First-principles data

Within optB88-vdW//rev-vdW-DF2, c-CCHCHCHCHCH/Co(0001) (remark: the same calculation in rev-vdW-DF2 missed its lab check) is found to have an E<sub>f</sub> (vs. CH<sub>4</sub>(g), H<sub>2</sub>(g)) of 5.97 eV.
one H adatom on unsupported puckered single-layer SnSe was studied in rev-vdW-DF2 (remark: not checked against measurements), where its binding energy of the free neutral atom to the sheet (positive if bound) equals 1.27 eV.
Within rev-vdW-DF2, CH<sub>2</sub>CNH on Hf/N-terminated HfN(100) is found to have a change in zero-point energy upon adsorption of 0.05 eV, a Bader charge on the adsorbate (net) of -1.24 e, a ΔΦ<sub>ads</sub> at an area of 1.03 nm² per adsorbate of 0.46 eV and a highest harmonic vibrational frequency of the adsorbate of 3180 1/cm.
rutile TiO2 with 1 Zr for Ti in 8 formula units ((110) film clamped to the lattice of IrO2, space group Cm, the ideal rutile cell's axes a ≤ b, single domain at 0 K and fixed strain) was studied in PBEsol (remark: the same calculation in r2SCAN+rVV10 missed its lab check; for one orientation of the dopants; seems to include a switch that may be irreversible; the cell is polar, so this may be a frozen ferroelectric's response; its symmetry isn't settled; undoped rutile TiO2 comes out much too soft), where its effective out-of-plane k value over ±1 MV/cm equals 201, its P<sub>ind</sub> normal to the film (E = 1 MV/cm, stiffer sense) equals 14.31 μC cm⁻² and its stored energy density at an out-of-plane field of 1 MV/cm in the stiffer direction equals 6.87 J/cm³.
Within PBEsol, vacancy-mediated silver diffusion on the rhodium sublattice in face-centered cubic rhodium (path: the lowest for long-range travel) (remark: this method missed its lab check) is found to have a migration barrier at a hydrostatic volumetric strain of -1.5% of 2.108 eV, a migration barrier at a hydrostatic volumetric strain of +1.5% of 1.956 eV, a migration energy at -2% biaxial strain in the (111) plane for the most favorable orientation of 2.103 eV, a migration energy at +2% biaxial strain in the (111) plane for the most favorable orientation of 1.840 eV, an E<sub>m</sub> under [100] uniaxial stress at -1% strain (most favourable orientation) of 1.981 eV and an E<sub>m</sub> under [100] uniaxial stress at +1% strain (most favourable orientation) of 1.908 eV.
Within B2GP-PLYP-D3(BJ)//ωB97X-D3(BJ), the gas-phase dissociation Nb(OEt)4 → Nb(OEt)3 + OEt (remark: not checked against measurements; a structure keeps a stray imaginary mode) is found to have a bond strength (BDE, 0 K) of 3.87 eV.
the gas-phase reaction PH2(iBu) → PH3 + Me2C=CH2 was studied in r²SCAN-D4//PBE0-D3(BJ) (remark: not checked against measurements), where its ΔH^‡(298 K), single step equals 260.0 kJ mol⁻¹.
Within r²SCAN+rVV10//rev-vdW-DF2, adsorbed SiF<sub>4</sub> on Ru(0001) (remark: the same calculation in rev-vdW-DF2 missed its lab check) is found to have an energy of adsorption (negative = exothermic) of -0.33 eV and a formation energy relative to HF(g), SiH<sub>4</sub>(g) and H<sub>2</sub>(g) of -5.87 eV.
Within LAK on r²SCAN geometries, tetragonal SnO<sub>2</sub> (P42/mnm) with 6.25% of the Sn atoms replaced by Si (1.7×10²¹ cm⁻³) (periodic array of neutral dopants, at the undoped r2SCAN lattice, no spin-orbit coupling) (remark: the same calculation in HSE06 missed its lab check) is found to have a calculated shift in bandgap energy from the undoped to the doped crystal (host-like band edges) of -0.285 eV.
Within HSE06 on r²SCAN geometries, an O atom (bonded to 2 In and 1 Ga; 3.13 Å from the defect) at an O vacancy holding one H (charge +1; as H on metal; the missing O was bonded to 3 In and 1 Ga; nearest metals Ga at 1.9 Å, In at 2.2 Å, In at 2.5 Å, In at 2.8 Å and In at 3.2 Å) in amorphous indium-gallium oxide (1:1 In:Ga) (remark: such values missed their lab check; a learned potential made the glass) is found to have a nuclear quadrupole coupling constant C_Q of ¹⁷O of 6.11 MHz.
Within r2SCAN, a chlorine-for-selenium substitution in zinc-blende ZnSe is found to have a Q<sub>Bader</sub>(Cl), q = +1 of -0.67 e.
Within RPBE, Cl at the coincidence interface of Ru(0001) with Al-terminated α-Al2O3(0001) (one solute atom per 0.76 nm², matched at 3:1 surface cells, rotated by 30°, Al2O3 strained by -1.6% and -1.6%) (remark: not checked against measurements; an idealized interface, with no sites tried inside the Al2O3; the cell's two interfaces act on each other across the thin layer; a lower structure may exist) is found to have a lowest segregation energy, referenced to a substitutional site in bulk Ru (negative values favour segregation) of -1.71 eV.
rutile TiO2 with 1 La for Ti and 1 F for O in 8 formula units (lowest arrangement found, stress-free, space group P1, the ideal rutile cell's axes a ≤ b, single domain at 0 K and fixed strain) was studied in r²SCAN+rVV10 with PBEsol's Born charges and ε∞ (remark: this method missed its lab check; the rutile cell is partly reconstructed; the cell is polar, so this may be a frozen ferroelectric's response; undoped rutile TiO2 comes out much too soft), where its average static dielectric constant equals 39.1, its static ε<sub>r</sub> (E ∥ a) equals 32.2, its b-axis static k value equals 33.1 and its total (ionic + electronic) dielectric constant in the c direction equals 51.9.
Within HSE06 ΔSCF on r²SCAN geometries, a complex of an interstitial hydrogen atom and a carbon-for-silicon substitution in beta-silicon nitride (P6<sub>3</sub>/m, #176) (charge -3, atom: C with 1 H at 1.07 Å, 2 N at 1.51 to 1.53 Å and 1 Si at 2.00 Å, part of the defect) (remark: such values missed their lab check) is found to have a C 1s XPS chemical shift vs. C on the Si site (q = 0) of -6.49 eV.
Within HSE06-D3//r²SCAN+rVV10, NF3 adsorbed on Si0.5Ge0.5(100)-(2×1), with one Cl on each dimer atom (coverage 0.82 per nm², reacted: split into NF (on Ge and Si), F (on Si) and F (on Ge), 2 F-N bonds opened) (remark: not checked against measurements; one random arrangement of the alloy; other products may be lower) is found to have a ΔE<sub>ads</sub>, reactive, from the gas phase (exothermic < 0) of -4.73 eV.
Within PBEsol, the band of the bend of OH bonded to three La (the highest in wavenumber of 6 such; one mode per cell) on hydroxylated hexagonal La<sub>2</sub>O<sub>3</sub>(0001) surface with 10.0 OH/nm² (1.2 nm² cell) (remark: not checked against measurements; one of several forms of this termination) is found to have an infrared intensity per cell for polarization perpendicular to the surface of 0.1 km/mol.